[PBE0-D3(BJ)] gaseous SiCl3(NC4H8), NC4H8: pyrrolidino: harmonic wavenumber of the strongest infrared band = 583 cm^-1